DFT results

Hf3Co in P4/mmm by r²SCAN -> E_f -0.1 eV/atom
orthorhombic ordered Hf0.5Zr0.5TaSi in Fmm2, No. 42 by vdW-DF-cx (remark: doubtful: it includes the strain energy of another functional's geometry) -> E_f -0.7 eV/atom